monoclinic hafnium dioxide, complex of an yttrium dopant on a hafnium site and a tungsten dopant on a hafnium site (Y_Hf–W_Hf), charge -1, spin 1, about C1 symmetry, nucleus: Hf with 7 O at 2.00 to 2.29 Å, 3.4 Å from the atom with the most spin by r2SCAN on HSE06 geometries (remark: hardly checked against measurements for such a metal; the isotropic part lacks core polarization) -> ¹⁷⁷Hf Fermi contact hyperfine interaction 3.66 MHz, ¹⁷⁷Hf anisotropic hyperfine parameter b (A∥ = a + 2b) 0.39 MHz
germanium (100) surface, initially bare with p(2×2) buckled dimers, with 12.5 × 10¹⁴ S atoms/cm² adsorbed, reaction 1/2 S2(g) → S(surface), 1.28 nm² cell by HSE06//r2SCAN+rVV10 (remark: r2SCAN+rVV10 missed its lab check on metals; a rebuilt layer, which a real surface needn't reach) -> avg. reaction energy, zero to current coverage -1.43 eV, mean reaction energy between 9.4 nm⁻² and this coverage -1.16 eV
LaCl3(10-10), reaction La* + 3 Cl* + 2 SMe2(g) → La vacancy + LaCl3(SMe2)2(g) at a top La atom (originally bonded to 8 Cl), 1.96 nm² cell by RPBE//r2SCAN+rVV10 (remark: not checked against measurements) -> overall reaction energy per atom removed 0.98 eV
α-cristobalite SiO2(101) surface with 4.9 single silanol groups/nm², reaction O-TaCl3(OH)* + H2O → O-TaCl2(OH)2* + HCl (co-reactant's ligand exchange; following O-H* + TaCl5 → O-TaCl4* + HCl and then O-TaCl4* + H2O → O-TaCl3(OH)* + HCl; the grafted Ta is bonded to one O and one OH of the surface), 1.63 nm² cell by r2SCAN+rVV10 -> position of the slab's highest filled level on the vacuum scale prior to the reaction step -8.04 eV, vacuum-aligned lowest empty level of the slab before the surface reaction -4.02 eV, ε_HOMO of the product slab relative to the vacuum level after removal of any volatile product -7.90 eV, post-reaction slab LUMO (vs. vacuum, any volatile product removed) -3.60 eV
Ru(0001)-(2×2) with 0.25 ML of O in hcp sites, C atom (bonded to 3 H and C; one of 12 alike) of intact adsorbed Hf(OtBu)4, coverage 0.57 per nm² by RPBE ΔSCF on r2SCAN+rVV10 geometries (remark: its lab check passed, but had no case like this; a bond of the surface opens) -> EB(C 1s) (EF = 0, calibrated to one experimental line) 284.74 eV
H at an interstitial site in amorphous In-Si-Zn oxide (In:Si:Zn = 3:1:2 at. ratio), mean over samples by DD-PBE0 + transition-state theory with r2SCAN prefactors (remark: a learned potential made the glass; the activation energy is too high, to judge by measurements on In-Ga-Zn oxides) -> log D (base 10, D in cm²/s) for the +1 charge state at 100 °C -17.6, log D (base 10, D in cm²/s) for the +1 charge state at 200 °C -14.2, log D (base 10, D in cm²/s) for the +1 charge state at 300 °C -12.0, log D (base 10, D in cm²/s) for the +1 charge state at 400 °C -10.5
fourth intermediate in the aqueous cleavage of the Si-O bond of SiF3-OSiH3 (a cluster model of SiO2) by OH⁻, 6 further explicit waters, etchant at 1 mol/L, associative path; at this point: adduct by ωB97M-V/SMD//B3LYP-D4 -> Si(central)–O(leaving) Wiberg index 0.34, central Si atomic charge (IAO) 1.93 e, partial charge on the leaving oxygen from intrinsic atomic orbital analysis -0.85 e
aqueous cleavage of the Si-Sb bond of SiF3-SbH2 (a cluster model of antimony-doped silicon) by F⁻, 3 further explicit waters, etchant at 1 mol/L, associative path by LC-ωPBE-D3(BJ)/SMD//B3LYP-D4 (remark: this method missed its lab check) -> G(reactant complex) − G(separated reactants) at 25 °C 35.1 kJ mol⁻¹, Gibbs free energy of the first intermediate (adduct) relative to the separated reactants at 25 °C -13.0 kJ mol⁻¹, Gibbs energy of the Si–O bond-forming transition state (TS2) at 25 °C measured from the reactants at infinite separation 11.0 kJ mol⁻¹, Gibbs free energy of the second intermediate (adduct) relative to the separated reactants at 25 °C -0.1 kJ mol⁻¹, Gibbs energy ΔG of the Si–Sb bond-breaking transition state TS3 at 25 °C referenced to infinitely separated reactants 25.4 kJ mol⁻¹, Gibbs free energy change ΔG from the free reactants to the 3rd intermediate (bond broken, central atom bearing a new group) at 25 °C 3.6 kJ mol⁻¹
Hf solute at the Σ5(210)[001] STGB in fcc Cu, substituting on the most compressed Cu site, one solute atom per 0.86 nm² by r2SCAN meta-GGA (remark: this method missed its lab check) -> energy change on moving the solute from a substitutional site in bulk Cu to the segregation site 0.03 eV
hydroxylated β-Ga2O3(010), with 5.8 terminal OH and 5.8 bridging OH per nm², etch step *Ga + *OH + HF(g) + NH3(g) → *Ga-F + H2O(g) + NH3(g) (HF turning OH into H2O, with NH3 as the proton's relay), 1.37 nm² cell by rev-vdW-DF2//r2SCAN+rVV10 (remark: not checked against measurements; a better way to the gas may need less) -> combined desorption energy of the two volatile products 2.05 eV
H-covered Si(001)-(2×1) with rebonded SB step edges, apart from the reacting sites, reaction SiH2CH3* + H* → SiH2* + CH4(g) (elimination from an adsorbed fragment; the group's CH3 leaves with the other site's H) at two neighbouring rebonded atoms at a step's foot (Si-SiH2CH3 and Si-H), 4.73 nm² cell by transition-state theory on HSE06-D3(BJ)//r2SCAN+rVV10 (remark: not checked against measurements) -> log10 of the rate constant in s⁻¹ from the start of the path at 400 °C -8.4, log10 of the rate constant in s⁻¹ from the start of the path at 600 °C -3.5, log10 of the rate constant in s⁻¹ from the start of the path at 800 °C -0.4, log10 of the rate constant in s⁻¹ from the start of the path at 1000 °C 1.7
interstitial H near the interface of ZrO2/SiO2 on Si(001), 1.4 Å into the amorphous ZrO2 from interface 3, the second interface of SiO2 with ZrO2, bonded to 1 O at charge +1, bonded to 2 Zr at charge -1 by HSE06 hybrid DFT (remark: one site in one model; one charge is only metastable; the H stays a proton, with its electrons on the stack's own atoms; this method missed its lab check) -> Fermi energy relative to the Si VBM at which charge states +1 and 0 are equally stable 1.36 eV, EC − Et (+1/0, Si) -0.23 eV, E(+1/0) − EV, with EV of amorphous ZrO2 4.63 eV, trap level (+1/0) below EC of a-ZrO2 0.43 eV, E(+1/0) − EV, with EV of amorphous SiO2 5.21 eV, trap level (+1/0) below EC of a-SiO2 2.26 eV
the reaction SiH3CH3* → CH3* + SiH3* on Si-terminated Mo3Si(110) precovered with 8.9 Cl per nm², 1.35 nm² cell by rev-vdW-DF2 (remark: this method missed its lab check on clean surfaces' barriers; the layer rearranges into a higher form than its reference, and a lower one may exist) -> transition-state energy relative to the adsorbed reactant 2.84 eV, reverse activation energy relative to the separately adsorbed products 1.25 eV, transition-state energy referenced to the vapour-phase reactant 2.63 eV
AlAs (aluminium arsenide), manganese interstitial defect (Mn_i), in the lowest form on its migration path by DFT (PBEsol) (remark: not checked against measurements) -> V_rel (q = +2, EF = VBM) 10.5 Å³, relaxation volume in charge state +2 with the Fermi level at the conduction band minimum 3.0 Å³
wurtzite AlN (P63mc), Si on Al's site next to a vacancy of Al, net spin 2 μB at charge 0 and 1 μB at charge -1 by DD-r2SCAN -> offset ΔQ of the potential energy curve minima for charge states 0 and -1 1.23 amu^½ Å, largest shift in atomic position between the relaxed 0 and -1 charge states 0.12 angstrom
gaseous Sb(vinyl)Cl2, name: dichloro(vinyl)antimony by G0W0@ωB97X-D3(BJ)//ωB97X-D3(BJ) (remark: not checked against measurements) -> vertical ionization energy from occupied level 2 (counted from the HOMO, degenerate levels as one) 10.9 eV, vertical ionization energy from occupied level 3 (counted from the HOMO, degenerate levels as one) 11.4 eV, vertical ionization energy from occupied level 4 (counted from the HOMO, degenerate levels as one) 11.8 eV, vertical ionization energy from occupied level 5 (counted from the HOMO, degenerate levels as one) 12.4 eV, vertical ionization energy from occupied level 6 (counted from the HOMO, degenerate levels as one) 12.8 eV, vertical ionization energy from occupied level 7 (counted from the HOMO, degenerate levels as one) 13.5 eV
reaction Mo((CH3)3CN)2(N(CH3)2)2(NH3)* → Mo((CH3)3CN)2(N(CH3)2)2(NH2)* + H* on Mo/N-terminated β-Mo2N(001) by harmonic transition-state theory on optB88-vdW//rev-vdW-DF2 (remark: the same calculation in rev-vdW-DF2 missed its lab check on barriers; the program warned about an electronic state; a much lower path may exist) -> log10 of the forward rate coefficient in s⁻¹ at 200 °C -10.2, log10 of the forward rate coefficient in s⁻¹ at 300 °C -6.0, log10 of the forward rate coefficient in s⁻¹ at 400 °C -3.0
HfZrO4 (Pc), Ta on Hf's site next to interstitial H, polar orthorhombic phase, Hf and Zr in alternate (001) planes, charge +1, spin 1/2, about C1 symmetry, nucleus: O with 1 Ta at 2.13 Å, 2 Zr at 2.16 to 2.26 Å, 1 Hf at 2.26 Å and 1 H at 2.43 Å, 2.13 Å from the atom with the most spin by r2SCAN on HSE06 geometries (remark: this charge is never the stable one) -> ¹⁷O quadrupolar coupling constant CQ 0.96 MHz, net spin within the atom's Voronoi cell 0.037 electrons
rutile germanium oxide (P42/mnm, #136), cobalt dopant on a germanium site (Co_Ge), net spin 0 μB at charge -1 and 1 μB at charge -2, in a metastable form at charge -2 by HISS + one-dimensional multiphonon theory with HSE06 coupling (remark: a lower electronic state was found; a real capture probably passes through an excited state; such values missed their lab check badly, and real capture can be far faster) -> direct multiphonon electron capture cross-section at room temperature, charge state -1 1e-16 cm²
amorphous In-Zn oxide (In:Zn = 5:1), O atom (bonded to 4 In at 2.11 to 2.46 Å), defect-free, quenched sample 4 by HSE06 on r2SCAN geometries (remark: such values missed their lab check; a learned potential made the glass) -> C_Q(¹⁷O) 3.52 MHz
rutile tin(IV) oxide, complex of a nitrogen dopant on an oxygen site and a nitrogen dopant on an oxygen site (N_O–N_O), charge +1, spin 1/2, about C1 symmetry, nucleus: Sn with 5 O at 2.05 to 2.10 Å and 1 N at 2.17 Å, 2.95 Å from the atom with the most spin by HSE06 hybrid DFT (remark: this charge is never the stable one; the isotropic part lacks core polarization) -> a_iso(¹¹⁹Sn) -450 MHz, anisotropic part (A∥ − a)/2 of the ¹¹⁹Sn hyperfine interaction -25.4 MHz
non-crystalline In–Ga–Zn oxide with [In]:[Ga]:[Zn] = 4:1:1, O atom (bonded to 3 In at 2.11 Å), defect-free, quenched sample 5 by HSE06 on r2SCAN geometries (remark: such values missed their lab check; a learned potential made the glass) -> C_Q(¹⁷O) 3.70 MHz
Ga-Zn-O in the amorphous phase (Ga:Zn at. ratio 5:1), Ga atom (bonded to 4 O; 2.68 Å from the defect) at an O vacancy (charge +2; the missing O was bonded to 3 Ga; nearest metals Ga at 2.0 Å, Ga at 2.1 Å, Ga at 2.7 Å, Ga at 2.7 Å and Zn at 3.2 Å) by r2SCAN meta-GGA (remark: not checked against measurements; a learned potential made the glass; without the cell's charged background, about 0.2 eV higher per unit of positive charge; with the core hole its sign may differ) -> Ga 1s binding energy shift without final-state effects, relative to the Ga average in the defect-free film 0.27 eV, initial-state Ga 1s core-level binding energy shift relative to the same atom in the defect-free structure 0.29 eV
non-crystalline In–Ga–Zn oxide with [In]:[Ga]:[Zn] = 1:4:1, In atom (with a share of the trapped electrons; neighbours O at 2.19 and 2.22 Å; nearest metal Ga at 3.28 Å; 2.49 Å from the defect) at an O vacancy holding one H (charge -1; as H on metal; the missing O was bonded to 1 In and 2 Ga; nearest metals Ga at 1.8 Å, Ga at 2.0 Å, In at 2.5 Å, Zn at 3.3 Å and Ga at 3.4 Å) by r2SCAN ΔSCF (remark: not checked against measurements; a learned potential made the glass; it may ionize in a larger cell; metals trap two of the electrons, and in HSE06 such forms are almost never as stable as charge +1; without the cell's charged background, about 0.2 eV higher per unit of positive charge) -> XPS chemical shift ΔEb of the In 3d level relative to its mean in the defect-free film -1.07 eV
non-crystalline In–Ga–Zn oxide with [In]:[Ga]:[Zn] = 2:1:3, Ga atom (bonded to 5 O; to 4 O without the defect; 3.41 Å from the defect) at interstitial H (charge -1; as a hydroxyl; nearest metals Zn at 2.4 Å, Ga at 2.5 Å, Ga at 2.5 Å, Ga at 2.6 Å and Zn at 3.3 Å) by HSE06 on r2SCAN geometries (remark: such values missed their lab check; a learned potential made the glass; metals trap two of the electrons, and in HSE06 such forms are almost never as stable as charge +1; includes a lasting rearrangement of the glass) -> ⁷¹Ga quadrupole coupling C_Q (eQV_zz/h) 16.4 MHz
Ti2N (dititanium nitride) (P42/mnm, #136), phosphorus interstitial migration, at rest P takes a site of N and pushes that atom out, at the highest saddle for diffusion in three dimensions, P next to 6 Ti and 1 N, host N displaced off the lattice sites by r2SCAN meta-GGA -> lowest of the three local vibrational mode energies of P (host atoms fixed) 38 meV, energy quantum of the second-highest of the three localised phosphorus vibrations with the host held fixed 47 meV, highest vibrational mode energy ħω of P (host atoms fixed) 71 meV
Ge migration in bulk fcc Rh by DFT (PBEsol) (remark: the same calculation in r2SCAN missed its lab check) -> activation energy for diffusion (including any defect formation energy) 3.45 eV
α-Al2O3(0001) surface without adsorbates, band of the antisymmetric Al-O stretch of O bonded to three Al and Mo (mixed with the Al-F stretch of F bonded to Al and Mo; the lower in wavenumber of 2 such; one mode per cell) at the reacting site after the step MoF6 → MoF5* + F*, 1.4 nm² cell by HSE06-D3(BJ) (remark: the product may have lower forms) -> mean length of the bonds involved in the stretch 1.857 angstrom
cleavage of the Ge-H bond of Ge(SiH3)3-H (a cluster model of SiGe) by OH⁻ with N(CH3)4⁺ in aqueous solution, 3 further explicit waters, etchant at 1 mol/L, its parts already together, direct path with no adduct by r2SCAN-D4/SMD//B3LYP-D4 (remark: this method missed its lab check; the change with temperature is unreliable; rough, as its top isn't a saddle; ωB97M-V's barriers for Ge and SiGe are far above those from measured etch rates) -> log10 of the per-bond transition state theory rate in s⁻¹ at 80 °C with 1 M preformed etchant complex -6.3
AlN with dual cation substitution by Ca (16.7%) and Hf (16.7%) in the layered-hexagonal (h-BN-type) phase, layers held planar, clamped to the wurtzite phase's (0001) plane at +3% biaxial strain, one quasi-random Al32Ca8Hf8N48 cell by r2SCAN meta-GGA (remark: not checked against measurements) -> ΔE vs. wurtzite film 159.6 meV per formula unit
[Ag(C3H4N2)2]⁺ cation in water, linear, singlet, ligand bound by 2 ring N, protonated at ring N ×2; ligand, in any protonation state: pyrazole by B3LYP-D4/C-PCM with no outer waters -> length of the bond between Ag and the ring N of the ligand 2.101 angstrom
isolated Ge adatom on single-layer MoTe2 by DFT (PBEsol) (remark: not checked against measurements; functionals disagree on its spin) -> adatom adsorption energy, E_ads = E(slab+atom) − E(slab) − E(atom) -1.470 eV